First-principles data

Crystal & Symmetry & Method & ΔH$_f$ [eV atom⁻¹] \\
\hline
monoclinic La$_2$V$_2$B$_3$ & C2/m & RPA@r2SCAN & -0.04 \\
tetragonal TiPtNiZn & I$\bar{4}$m2 & PBEsol & -0.64 \\